Cu2 S1 Se3 Sn1 Zn1 (space group P1, no. 1) by r2SCAN → E_form -0.5 eV per atom
Mg2 N4 Nb1 Sc1 (space group P2/m, no. 10), n-type carriers by HSE06 + SOC → thermopower S with 1e+18 carriers/cm³ at 600 K -484 μV/K, thermopower S with 1e+19 carriers/cm³ at 600 K -290 μV/K, thermopower S with 1e+20 carriers/cm³ at 600 K -125 μV/K
Ca1 Sn1 Zn1 (space group P63mc, no. 186) by PBEsol + SOC → room-temperature resistivity 27 μΩ-cm
ordered Cd0.5Zn0.5Te (space group R3m, no. 160), at 300 K by r2SCAN+rVV10 → cubic force at classical thermal amplitudes (% of harmonic) 23, four-phonon percentage of the total scattering rate of heat-carrying phonons 25, percent of lattice heat conduction due to interband phonon tunneling 1
CuInGeSe4 (space group I-4) by r2SCAN+rVV10 and r2SCAN (remark: signs depend on the cell's orientation) → piezoelectric matrix element d14 (strain-charge form) 2.9 pC/N, piezoelectric matrix element d15 (strain-charge form) 3.6 pC/N, piezoelectric matrix element d31 (strain-charge form) 3.9 pC/N, piezoelectric matrix element d36 (strain-charge form) 11.1 pC/N
hexagonal holmium(III) hydroxide, n-type carriers by HSE06 → maximum PF/τ at room temperature 3.0 ×10¹⁰ W/(m K² s), maximum PF/τ at 600 K 8.2 ×10¹⁰ W/(m K² s), maximum PF/τ at 900 K 14 ×10¹⁰ W/(m K² s)
Cu2 Ni1 Zn1 (space group P4/mmm, no. 123) by r2SCAN (remark: without LO-TO splitting) → highest phonon wavenumber at q = 0 (without LO–TO splitting) 261 1/cm
Ag2 Ba1 S2 Se2 Si1 (space group C2, no. 5) by r2SCAN and r2SCAN+rVV10 → index of refraction for b-polarized light 2.383, refractive index with the optical electric field at polar angle 53° from the z-axis and azimuthal angle 0° from the x-axis 2.495, refractive index with the optical electric field at polar angle 37° from the z-axis and azimuthal angle 180° from the x-axis 2.568
Cr4 Cu1 In1 S8 (space group F-43m, no. 216) by r2SCAN and PBEsol+U → highest polar LO phonon frequency 391 1/cm
leiteite zinc metaarsenite, at 300 K by r2SCAN+rVV10 → cutoff frequency for 50% of the phonon heat transport 48 1/cm, cutoff frequency for 90% of the phonon heat transport 123 1/cm
Al4 O11 Y4 (space group Pm, no. 6), n-type carriers by r2SCAN + SOC → maximum PF/τ at room temperature 7.1 ×10¹⁰ W/(m K² s), maximum PF/τ at 600 K 14 ×10¹⁰ W/(m K² s), maximum PF/τ at 900 K 18 ×10¹⁰ W/(m K² s)
Ge3 Ni1 Y1 (space group Cmmm, no. 65) by r2SCAN → electrical resistivity along the a axis at room temperature 19 μΩ-cm, ρ (I ∥ b) at room temperature 88 μΩ-cm, electrical resistivity along the c axis at room temperature 24 μΩ-cm